Simulation summary

tetragonal YAsV2O8 [I-4m2]; vdW-DF3-opt2; calculated band gap 2.57 eV